With PBEsol, we obtain for As substituting for P (3-fold site) in MoNiP (P-62m) (11.1% As) a length of lattice vector a of 5.815 Å, a unit-cell parameter c of 3.722 Å, a mean distance between the dopant and its 3 nearest neighbours of 2.281 Å and a relative change in volume per atom of 1.106 %.